Simulation summary

compound  symmetry  case  functional  remark  computed E_gap [eV]  measured
monoclinic V₃SrO₈  #8  -  DFT (r2SCAN)  -  0.5  -
monoclinic NiGeO₂  #14  -  r²SCAN+U  -  2.4  -
monoclinic Pb₂K₂Se₃  #15  -  hybrid DFT (HSE06)  -  1.8  -
monoclinic WMnO₄  #13  -  hybrid DFT (HSE06)  -  3.2  -
half-Heusler BiPtSc  -  -  hybrid DFT (HSE06)  -  0.0  -
tetragonal YBiP₂O₈  #119  -  hybrid DFT (HSE06)  -  6.2  -
cubic perovskite SrRbCl₃  -  -  hybrid DFT (HSE06)  -  6.0  -
orthorhombic ordered Rb₀.₅Li₀.₅PO₃  #43  -  DFT (r2SCAN)  -  6.1  -
monoclinic TiGeO₄  #13  -  DFT (r2SCAN)  -  2.8  -
Li2Ca4Si4O13  P-1  -  hybrid DFT (HSE06)  -  6.1  -
orthorhombic InPd₄Si  #62  -  DFT (r2SCAN)  -  0.0  -
tetragonal Zr₈Y₂O₁₉  #115  -  DD-RSH-CAM with spin-orbit coupling  -  4.5  Zr0.8Y0.2O1.9 (alloy, Fm-3m): optical gap 6.0 eV (direct allowed transition fit; aerosol-assisted CVD film, Tauc plot)
CuAlGeS4  I-4  -  DFT (r2SCAN)  -  2.1  -
tetragonal Al₂Sm₂SrO₇  #139  -  hybrid DFT (HSE06)  4f levels left out  5.1  -
monoclinic CsTe₂S₄  #14  -  hybrid DFT (HSE06)  -  1.5  -
triclinic Sn₂H₃CPO₃Cl₂  #2  -  r²SCAN+rVV10  -  3.7  -
tetragonal CrAlSbO₆  #102  -  hybrid DFT (HSE06)  -  2.2  -
glauberite (Na₂CaS₂O₈)  -  -  hybrid DFT (HSE06)  -  7.6  -
ScRhTe  F-43m  start: HSE06  G0W0@HSE06 with spin-orbit coupling  -  0.8  -
monoclinic SbAs₃Te₆  #8  -  hybrid DFT (HSE06)  -  0.7  -
rhombohedral Al₂CS  #166  -  hybrid DFT (HSE06)  -  2.3  -
orthorhombic GaInBa₂O₅  #74  -  hybrid DFT (HSE06)  -  2.9  -
CaPb3Se4  Cmmm  -  hybrid DFT (HSE06)  -  1.0  -
rhombohedral TiScO₃  #148  -  r²SCAN+U  -  1.4  -
margarite (CaAl₄Si₂O₁₂H₂)  -  -  hybrid DFT (HSE06)  -  6.6  -
rhombohedral TiMgN₂  #166  -  r²SCANh  -  1.2  -
tetragonal Ca₃BN₃  #123  -  GW (G0W0@HSE06)  -  1.9  -
tetragonal CdAg₂GeTe₄  #82  -  hybrid DFT (HSE06)  -  0.8  -
AgInSiS4  I-4  -  GW (G0W0@r²SCAN)  -  3.2  -
monoclinic TiMg₃BaN₄  #8  -  hybrid DFT (HSE06)  -  3.3  -
orthorhombic PtNa₂Se₂  #36  -  HSE06+D3  -  1.9  -
K2CdZnF6  Fm-3m  -  hybrid DFT (HSE06)  -  5.6  -